Calculated properties

TiSiO4 (P-421m); DFT-PBEsol (remark: doubtful: it includes the strain energy of another functional's geometry); E_form -2.84 eV atom⁻¹
SiGe (No. 25), +0.8% isotropic strain within the (001) plane; GFN1-xTB (tight binding); average volume per atom 23.3 Å^3/atom